DFT results

Ag8SiTe6 (space group Pmn21) was studied in r2SCAN+rVV10, where its electron DOS mass mde equals 0.25 m₀, its conduction band effective density of states Nc at 300 K equals 3.1e+18 cm^-3, its gap to the next-higher conduction band equals 0.24 eV, its mh equals 1.2 m₀, its mdh* equals 1.7 m₀ and its effective density of states for holes at T = 300 K equals 5.5e+19 cm^-3.
Mn(SeO4)2 (space group C2/m, monoclinic) was studied in r2SCAN+rVV10, where its electron DOS mass mde equals 4.9 m₀, its conduction band effective density of states Nc at 300 K equals 2.7e+20 cm^-3, its energy difference from the first conduction band to the next with the same spin equals 0.30 eV, its mh equals 6.6 m₀, its mdh* equals 9.4 m₀ and its effective density of states for holes at T = 300 K equals 7.2e+20 cm^-3.
Within r2SCAN+rVV10, K3GdBr3Cl3 (space group R3, rhombohedral) is found to have an electron DOS mass mde of 28 m₀, a conduction band effective density of states Nc at 300 K of 3.7e+21 cm^-3, an energy difference from the first conduction band to the next with the same spin of 0.06 eV, an exchange splitting between the conduction band minima of the two spin channels of 1.23 eV, a mh of 8.3 m₀ and a mdh* of 10 m₀.
Sr3Cu2O4Cl2 (space group I4/mmm) was studied in r²SCAN, where its electron DOS mass mde equals 2.9 m₀, its conduction band effective density of states Nc at 300 K equals 1.2e+20 cm^-3, its energy difference from the first conduction band to the next with the same spin equals 0.00 eV, its mh equals 0.52 m₀, its mdh* equals 2.9 m₀ and its effective density of states for holes at T = 300 K equals 1.3e+20 cm^-3.
Within r²SCAN, Mg2Zn3SeS4 (space group I-4m2) is found to have an electron DOS mass mde of 0.22 m₀, a conduction band effective density of states Nc at 300 K of 2.7e+18 cm^-3, a gap to the next-higher conduction band of 0.80 eV, a mh of 1.4 m₀, a mdh* of 3.6 m₀ and an effective density of states for holes at T = 300 K of 1.7e+20 cm^-3.
Within r2SCAN+rVV10, CdZnTe2 (space group I-42d, tetragonal) is found to have an electron DOS mass mde of 0.10 m₀, a conduction band effective density of states Nc at 300 K of 8.4e+17 cm^-3, a gap to the next-higher conduction band of 1.10 eV, a mh of 0.54 m₀, a mdh* of 1.2 m₀ and an effective density of states for holes at T = 300 K of 3.1e+19 cm^-3.
Within r2SCAN+rVV10, Rb4TlBr5 (space group I4/m, tetragonal) is found to have an electron DOS mass mde of 5.3 m₀, a conduction band effective density of states Nc at 300 K of 3.1e+20 cm^-3, a gap to the next-higher conduction band of 0.43 eV, a mh of 1.3 m₀, a mdh* of 5.1 m₀ and an effective density of states for holes at T = 300 K of 2.9e+20 cm^-3.
CsMg2Hg2As3 (space group P-4m2, tetragonal) was studied in r2SCAN+rVV10, where its electron DOS mass mde equals 0.10 m₀, its conduction band effective density of states Nc at 300 K equals 8.1e+17 cm^-3, its gap to the next-higher conduction band equals 0.43 eV, its mh equals 1.1 m₀, its mdh* equals 2.4 m₀ and its effective density of states for holes at T = 300 K equals 9.3e+19 cm^-3.
Within r2SCAN+rVV10, C5H8N2O2 (space group Pnma, orthorhombic) is found to have an electron DOS mass mde of 14 m₀, a conduction band effective density of states Nc at 300 K of 1.3e+21 cm^-3, a gap to the next-higher conduction band of 0.00 eV, a mh of 3.4 m₀, a mdh* of 5.3 m₀ and an effective density of states for holes at T = 300 K of 3.1e+20 cm^-3.
Within r²SCAN, MgAl2SnO6 (space group R3) is found to have an electron DOS mass mde of 0.41 m₀, a conduction band effective density of states Nc at 300 K of 6.5e+18 cm^-3, a gap to the next-higher conduction band of 4.13 eV, a mh of 3.0 m₀, a mdh* of 8.3 m₀ and an effective density of states for holes at T = 300 K of 6e+20 cm^-3.
AgI4 (space group P1, triclinic) was studied in r2SCAN+rVV10, where its electron DOS mass mde equals 1.8 m₀, its conduction band effective density of states Nc at 300 K equals 5.9e+19 cm^-3, its gap to the next-higher conduction band equals 0.28 eV, its mh equals 1.2 m₀, its mdh* equals 2.3 m₀ and its effective density of states for holes at T = 300 K equals 8.8e+19 cm^-3.
Within r²SCAN, Cm(IO3)3 (space group P21/c, monoclinic) is found to have an electron DOS mass mde of 7.2 m₀, a conduction band effective density of states Nc at 300 K of 4.8e+20 cm^-3, an energy difference from the first conduction band to the next with the same spin of 0.00 eV, a mh of 22 m₀, a mdh* of 17 m₀ and an effective density of states for holes at T = 300 K of 1.7e+21 cm^-3.
Within r²SCAN, 57R-carborundum (space group R3m, rhombohedral) is found to have an electron DOS mass mde of 1.0 m₀, a conduction band effective density of states Nc at 300 K of 2.5e+19 cm^-3, a gap to the next-higher conduction band of 0.17 eV, a mh of 1.5 m₀, a mdh* of 2.3 m₀ and an effective density of states for holes at T = 300 K of 8.7e+19 cm^-3. When SiC (6H, P63mc) is measured, the hole mass is 1 m_e.
Within r2SCAN+rVV10, RbTmSiSe4 (space group P21/m, monoclinic) is found to have an electron DOS mass mde of 1.6 m₀, a conduction band effective density of states Nc at 300 K of 5.1e+19 cm^-3, a gap to the next-higher conduction band of 0.32 eV, a mh of 0.90 m₀, a mdh* of 1.9 m₀ and an effective density of states for holes at T = 300 K of 6.5e+19 cm^-3.
C14H14N4O4Zn (space group Cc) was studied in r2SCAN+rVV10, where its electron DOS mass mde equals 2.3 m₀, its conduction band effective density of states Nc at 300 K equals 8.8e+19 cm^-3, its gap to the next-higher conduction band equals 0.23 eV, its mh equals 20 m₀, its mdh* equals 13 m₀ and its effective density of states for holes at T = 300 K equals 1.2e+21 cm^-3.
Within r2SCAN+rVV10, lanthanum diselenide (space group P21/c, monoclinic) is found to have an electron DOS mass mde of 0.41 m₀, a conduction band effective density of states Nc at 300 K of 6.7e+18 cm^-3, a gap to the next-higher conduction band of 0.76 eV, a mh of 0.24 m₀, a mdh* of 1.9 m₀ and an effective density of states for holes at T = 300 K of 6.4e+19 cm^-3.
RhPSe (space group P21/c, monoclinic) was studied in r²SCAN, where its electron DOS mass mde equals 1.3 m₀, its conduction band effective density of states Nc at 300 K equals 3.6e+19 cm^-3, its gap to the next-higher conduction band equals 0.00 eV, its mh equals 0.33 m₀, its mdh* equals 0.62 m₀ and its effective density of states for holes at T = 300 K equals 1.2e+19 cm^-3.
TlTaSe3 (space group Pnma, orthorhombic) was studied in r2SCAN+rVV10, where its electron DOS mass mde equals 1.4 m₀, its conduction band effective density of states Nc at 300 K equals 4e+19 cm^-3, its gap to the next-higher conduction band equals 0.00 eV, its mh equals 1.5 m₀, its mdh* equals 2.6 m₀ and its effective density of states for holes at T = 300 K equals 1.1e+20 cm^-3.
C8H9N3O2 (space group P-1, triclinic) was studied in r2SCAN+rVV10, where its electron DOS mass mde equals 9.0 m₀, its conduction band effective density of states Nc at 300 K equals 6.8e+20 cm^-3, its gap to the next-higher conduction band equals 0.00 eV, its mh equals 10 m₀, its mdh* equals 7.8 m₀ and its effective density of states for holes at T = 300 K equals 5.4e+20 cm^-3.
PdAuF5 (space group P-1, triclinic) was studied in r²SCAN, where its electron DOS mass mde equals 5.2 m₀, its conduction band effective density of states Nc at 300 K equals 3e+20 cm^-3, its energy difference from the first conduction band to the next with the same spin equals 0.57 eV, its mh equals 0.86 m₀, its mdh* equals 2.4 m₀ and its effective density of states for holes at T = 300 K equals 9.5e+19 cm^-3.
Tl2ScInBr6 (space group R-3, rhombohedral) was studied in r2SCAN+rVV10, where its electron DOS mass mde equals 0.97 m₀, its conduction band effective density of states Nc at 300 K equals 2.4e+19 cm^-3, its gap to the next-higher conduction band equals 0.23 eV, its mh equals 1.6 m₀, its mdh* equals 3.5 m₀ and its effective density of states for holes at T = 300 K equals 1.6e+20 cm^-3.
CeCdCl6 (space group C2/m) was studied in r2SCAN+rVV10, where its electron DOS mass mde equals 46 m₀, its conduction band effective density of states Nc at 300 K equals 7.9e+21 cm^-3, its gap to the next-higher conduction band equals 0.10 eV, its mh equals 2.2 m₀, its in-plane mh* equals 2.7 m₀ and its mdh* equals 4.9 m₀.
potassium dithionate (space group P321, trigonal) was studied in r²SCAN, where its electron DOS mass mde equals 2.6 m₀, its conduction band effective density of states Nc at 300 K equals 1e+20 cm^-3, its gap to the next-higher conduction band equals 0.09 eV, its mh equals 3.1 m₀, its mdh* equals 9.8 m₀ and its effective density of states for holes at T = 300 K equals 7.7e+20 cm^-3.
Within r²SCAN, Ag2Mg(SeO3)2 (space group C2/m, monoclinic) is found to have an electron DOS mass mde of 1.3 m₀, a conduction band effective density of states Nc at 300 K of 3.9e+19 cm^-3, a gap to the next-higher conduction band of 2.03 eV, a mh of 1.6 m₀, a mdh* of 2.4 m₀ and an effective density of states for holes at T = 300 K of 9.5e+19 cm^-3.
Ba2Co2AlF11 (space group P32) was studied in r2SCAN+U, where its electron DOS mass mde equals 29 m₀, its conduction band effective density of states Nc at 300 K equals 3.9e+21 cm^-3, its energy difference from the first conduction band to the next with the same spin equals 0.01 eV, its exchange splitting between the conduction band minima of the two spin channels equals 0.00 eV, its mdh* equals 25 m₀ and its effective density of states for holes at T = 300 K equals 3.1e+21 cm^-3.
Within r²SCAN, KSc(SeO3)2 (space group Pnma) is found to have an electron DOS mass mde of 6.0 m₀, a conduction band effective density of states Nc at 300 K of 3.6e+20 cm^-3, a gap to the next-higher conduction band of 0.00 eV, a mh of 2.1 m₀, a mdh* of 2.5 m₀ and an effective density of states for holes at T = 300 K of 9.9e+19 cm^-3.
KMgZnBr5 (space group C2/c, monoclinic) was studied in r2SCAN+rVV10, where its electron DOS mass mde equals 0.34 m₀, its conduction band effective density of states Nc at 300 K equals 5e+18 cm^-3, its gap to the next-higher conduction band equals 0.70 eV, its mh equals 2.5 m₀, its mdh* equals 4.1 m₀ and its effective density of states for holes at T = 300 K equals 2.1e+20 cm^-3.
Within r²SCAN, CaPbCdO2Cl2 (space group Cm, monoclinic) is found to have an electron DOS mass mde of 1.8 m₀, a conduction band effective density of states Nc at 300 K of 6.3e+19 cm^-3, a gap to the next-higher conduction band of 0.79 eV, a mh of 2.0 m₀, a mdh* of 3.7 m₀ and an effective density of states for holes at T = 300 K of 1.8e+20 cm^-3.
Ba2ZnF6 (space group P21/c) was studied in r²SCAN, where its electron DOS mass mde equals 0.53 m₀, its conduction band effective density of states Nc at 300 K equals 9.7e+18 cm^-3, its gap to the next-higher conduction band equals 1.69 eV, its mh equals 36 m₀, its mdh* equals 18 m₀ and its effective density of states for holes at T = 300 K equals 1.9e+21 cm^-3.
Within r²SCAN, NaCuThS3 (space group Cmcm, orthorhombic) is found to have an electron DOS mass mde of 1.3 m₀, a conduction band effective density of states Nc at 300 K of 3.6e+19 cm^-3, a gap to the next-higher conduction band of 0.08 eV, a mh of 2.2 m₀, a mdh* of 5.2 m₀ and an effective density of states for holes at T = 300 K of 3e+20 cm^-3.
Within r²SCAN, LiYb2Cl5 (space group C2/c, monoclinic) is found to have an electron DOS mass mde of 0.38 m₀, a conduction band effective density of states Nc at 300 K of 5.9e+18 cm^-3, a gap to the next-higher conduction band of 0.70 eV and an energy separation between the two highest valence bands of 0.00 eV.
Within r2SCAN+rVV10, Rb2(SH)I (space group P21/m, monoclinic) is found to have an electron DOS mass mde of 0.36 m₀, a conduction band effective density of states Nc at 300 K of 5.5e+18 cm^-3, a gap to the next-higher conduction band of 0.58 eV, a mh of 5.2 m₀, a mdh* of 4.1 m₀ and an effective density of states for holes at T = 300 K of 2.1e+20 cm^-3.